Calculated properties

bare GaN(10-10), Cl atom (in Cl2HSi; bonded to Si) of reacted SiHCl3 (split into Cl2HSi (on Ga and N) and Cl (on Ga)), coverage 1.01 per nm²
functional: r²SCAN ΔSCF on r²SCAN+rVV10 geometries
remark: its lab check passed, but had no case like this; other products may be lower
core-level Cl 2p3/2 binding energy (from the vacuum level of the adsorbate-free surface, calibrated to one measured line): 204.87 eV

non-crystalline Ga-Zn oxide of metal composition Ga:Zn = 1:1, O atom (neighbours Ga at 1.90 Å (which has 4 O), Ga at 1.96 Å (4 O), Zn at 1.99 Å (3 O), Zn at 2.19 Å (4 O); 2.9 Å from the defect) at an O vacancy with one H 2.5 Å away (charge 0; as H on metal; the missing O was bonded to 1 Ga and 2 Zn; the metals nearest to the vacant site are Ga at 1.6 Å, Zn at 1.7 Å, Zn at 2.3 Å, Ga at 3.2 Å and Ga at 3.4 Å)
functional: LAK on r²SCAN geometries
remark: not checked against measurements; a learned potential made the glass; this form is never the stable one in HSE06
isotropic ¹⁷O hyperfine coupling: -35.5 MHz
principal ¹⁷O hyperfine value (smallest in size): -27.2 MHz
principal ¹⁷O hyperfine value (middle in size): -27.4 MHz
principal ¹⁷O hyperfine value (largest in size): -52.0 MHz

hydroxylated α-Al2O3(0001), with 15.3 bridging OH per nm², band of the scissor of CH2 bonded to C and Si (one mode per cell) at the reacting site after the step O-H* + Si(nPr)Cl3 → O-Si(nPr)Cl2* + HCl, 1.4 nm² cell
functional: PBEsol
remark: such values missed their lab check in r2SCAN+rVV10; the product may have lower forms
harmonic wavenumber: 1369 cm-1

amorphous oxide with a metal composition of In:Ga:Zn = 2:1:3, O atom (bonded to 2 In and 2 Zn at 1.98 to 2.23 Å), defect-free, melt-quenched sample 3
functional: LAK on r²SCAN geometries
remark: such values missed their lab check; a learned potential made the glass
quadrupole coupling C_Q of ¹⁷O: -2.33 MHz

the reaction Co(tmeda)Cl2* + BH2* → Co(tmeda)Cl* + BH2Cl* on Co(0001), tmeda: tetramethylethylenediamine
functional: harmonic transition-state theory on r²SCAN+rVV10//rev-vdW-DF2
remark: the same calculation in rev-vdW-DF2 missed its lab check on barriers; a bond is so stretched that an adsorbate may be little more than its pieces; its magnetic state may differ from rev-vdW-DF2's; the barrier may be far too high, as the path may not begin at the reactant's lowest pose; the path's real top is probably higher; only an estimate, as no saddle converged; further bonds break past the saddle
log10 of the forward rate constant in s⁻¹ (200 °C, per site at unit coverages): -6.3
log10 of the forward rate constant in s⁻¹ (300 °C, per site at unit coverages): -3.1
log10 of the forward rate constant in s⁻¹ (400 °C, per site at unit coverages): -0.8

an As dangling bond (backed by three Ga) near the interface of HfO2 on GaAs(110), 1.2 Å into the GaAs from interface 2, the lower (110) face of GaAs against HfO2, total charge 0, reaction: As• + H2O → As-OH + H
functional: RPBE
remark: one path at one site in one model; the released atom ends up bonded, not free; an end point may not be fully relaxed; the end is hardly a minimum; not checked against measurements
energy of the final state relative to the neutral dangling bond alone and H2O in the gas: 2.15 eV

zinc-blende GaAs (F-43m), interstitial Fe, charge +1, spin 3/2, about C3v symmetry, nucleus: Ga with 4 As at 2.45 to 2.47 Å, 4.75 Å from the atom with the most spin, mean of 3 alike
functional: PBEsol on HSE06 geometries
net spin on the atom (in its Voronoi cell): 0.008 electrons

the transition state of the gas-phase protolysis Ta(CH3)(OH)2Cl2 + H2O → Ta(OH)3Cl2 + CH4, singlet path
functional: ωB97X-D3(BJ)
Ta-C distance (breaking bond): 2.39 Å
Ta-C Mayer bond order (breaking bond): 0.62
H-O distance (breaking bond): 1.21 Å
H-O Mayer bond order (breaking bond): 0.48
Ta-O distance (forming bond): 2.15 Å
Ta-O Mayer bond order (forming bond): 0.58

the gas-phase reaction AlMe2(GeH3) → AlMe2 + GeH3
functional: a collision-limit estimate on PBE0-D3(BJ)
remark: not checked against measurements
log10 of an upper bound on the high-pressure rate constant in s⁻¹ (200 °C): -13.7
log10 of an upper bound on the high-pressure rate constant in s⁻¹ (300 °C): -8.3
log10 of an upper bound on the high-pressure rate constant in s⁻¹ (400 °C): -4.5

non-crystalline In-Ga oxide of metal composition In:Ga = 2:1, O atom (neighbours Ga at 1.85 Å (which has 4 O), In at 2.22 Å (6 O), In at 2.33 Å (6 O), In at 2.38 Å (6 O)), defect-free, melt-quenched sample 7
functional: HSE06 ΔSCF on r²SCAN geometries
remark: not checked against measurements; a learned potential made the glass
core-level O 1s binding-energy shift (relative to its element's mean in the defect-free film): 0.56 eV

gaseous Sc(OH)(OEt)2, name: diethoxo(hydroxo)scandium
functional: ωB97X-D3(BJ)
shortest Sc-O distance (center to ligand): 1.872 Å
longest Sc-O distance (center to ligand): 1.886 Å
smallest O-Sc-O angle: 118 degrees
largest O-Sc-O angle: 121 degrees

dissociation of adsorbed RhCl(PF₃)₂ into adsorbed Rh(PF₃)₂ and Cl on CO-precovered Rh(211) (7.3 CO per nm²), in-plane cell area 1.78 nm²
functional: RPBE//rev-vdW-DF2
energy of the transition state relative to the gas-phase reactant: -0.21 eV

3C-CSi (F-43m, No. 216), (C_{Si} + Al_{Si}) complex, 3C polytype, charge 0, spin 1/2, about Cs symmetry, nucleus: C with 1 C at 1.59 Å, 2 Si at 1.94 Å and 1 Al at 2.19 Å, with the most spin
functional: r²SCAN on HSE06 geometries
remark: in a test radical the isotropic part was over 25% off the all-electron value
isotropic ¹³C hyperfine coupling a: 68.9 MHz
axial ¹³C hyperfine coupling b (A∥ = a + 2b): 38.9 MHz

OH-terminated m-HfO₂(001) (7.6 bridging OH nm⁻²), O atom (bonded to H and O; accepting an H bond from O, donating an H bond to O) of intact adsorbed H2O2, coverage = 0.95/nm2
functional: PBEsol ΔSCF on r²SCAN+rVV10 geometries
remark: its lab check passed, but had no case like this; less sure, as electrons probably drifted into a level that the hole pulls down
core-level O 1s binding energy (from the vacuum level of the adsorbate-free surface, calibrated to one measured line): 538.41 eV
core-level O 1s binding-energy shift (relative to the substrate's own line): 3.01 eV

interfacial N dangling bond backed by two Si and one Ga, with F added, in Si₃N₄ on the polar faces of GaN, 1.1 Å inside the a-Si₃N₄ layer, measured from interface 1 with the Ga-face (0001) of GaN
functional: HSE06
remark: one site in one model; shallow levels aren't counted; a lower structure may be missing; the passivant doesn't stay bonded at the defect; the defect moves or rebonds away from this site; a nearby site is lower; a lower state of another sort isn't counted; the carrier is trapped on other atoms nearby
stable charge with the Fermi level at the VBM of GaN: 1 e
stable charge with the Fermi level at the CBM of GaN: -2 e

reaction cyclo[CH(Si)CHCHCHCH]* → (Cp)* + Si* on Si-terminated HfSi(210) (axes b < c < a)
functional: RPBE//rev-vdW-DF2
remark: the barrier may be too low, as DFT didn't follow the whole path
activation barrier from the adsorbed reactant: 0.19 eV

intermediate of the gas-phase reaction HfCl4 + Si(OH)3(Si(OH)3) → Hf(Si(OH)3)Cl3 + SiCl(OH)3, singlet, whose only reacting bonds are the old Si-Si and the new Si-Cl, off the path; second reactant: a molecular model of an oxygen vacancy, which is an Si-Si bond; surface modeled: silica
functional: ωB97X-D3(BJ)
entropy at 298 K and 1 bar relative to the separated reactants: -209.0 J/(mol K)
Hf-O distance (shortest additional bond between the two reactants): 2.16 Å
Hf-O Mayer bond order (shortest additional bond between the two reactants): 0.57
Hf-O distance (longest additional bond between the two reactants): 2.29 Å
Hf-O Mayer bond order (longest additional bond between the two reactants): 0.36
total Hirshfeld charge on the first reactant's atoms: -0.28 e

4H-SiC (P63mc) with Be on 2.78% of the C sites (1.3×10²¹ cm⁻³), periodic array of neutral dopants, site beside 4 Si (quasi-cubic), at the undoped r2SCAN lattice, site symmetry 3m, no spin-orbit coupling
functional: TASK on r²SCAN geometries
remark: not checked against measurements; another form is close in energy, and other methods may prefer it
magnetic moment per dopant: 2 μB
magnetic moment on Be: 0.43 μB
magnetic moment on Be's neighbors: 0.42 μB

reaction Hacac* → acac* + H* on Al-terminated Ni2Al3(10-11), Hacac: acetylacetone (enol), acac: acetylacetonate
functional: r²SCAN+rVV10//rev-vdW-DF2
remark: not checked against measurements
reaction energy (each species adsorbed separately): -0.85 eV

W on Ga's site near the interface of amorphous SiO2 on β-Ga2O3(-201), β-Ga₂O₃, d = 2.6 Å from interface 1
functional: TASK
remark: one site in one model; shallow levels aren't counted
stable charge with the Fermi level at the VBM of β-Ga2O3: 3 e
stable charge with the Fermi level at the CBM of β-Ga2O3: 0.00 e

rutile O₂Ti, V_{Ti}, spin state with total moment 0 μB for defect charge -2 and 1 μB for defect charge -3, metastable form of the defect at charge -3
functional: HISS
remark: one charge is never the lowest (negative U); depends on the cell's size; from an extrapolated curve; such values missed their lab check
relaxation energy (charge -3, from the geometry of charge -2): 1.09 eV
Huang Rhys factor (charge -3, from the geometry of charge -2): 16

N₂O* → N₂* + O* on Ru(0001) with 1.3 2,4-dimethylpentadienyl ligands per nm² preadsorbed, 1.59 nm² cell, dmpd: 2,4-dimethylpentadienyl
functional: optB88-vdW//rev-vdW-DF2
remark: the same calculation in rev-vdW-DF2 missed its lab check on clean surfaces' barriers; the clean surface's value is doubtful; the clean surface's cell may differ in width
energy of the transition state less that on the clean surface, both relative to the gas: -0.26 eV

AlRh (Pm-3m, No. 221), vacancy-mediated migration of lanthanum, substitutional on the Rh site, paired with V_Rh
functional: PBEsol on r²SCAN geometries
remark: not checked against measurements; an upper bound; activation energies built on it missed their lab check
migration barrier (in all three dimensions): 3.33 eV
top of the highest hop in which the guest moves (above the lowest guest-vacancy pair): 0.59 eV

amorphous In-Ga-Zn oxide (In:Ga:Zn = 5:1:6), hydroxyl's O at interstitial H (charge +1)
functional: r²SCAN ΔSCF
remark: a learned potential made the glass; some sites aren't minima in HSE06; some sites include a lasting rearrangement of the glass
scatter (1σ) of the core-level O 1s binding-energy shift (over 30 sites): 0.39 eV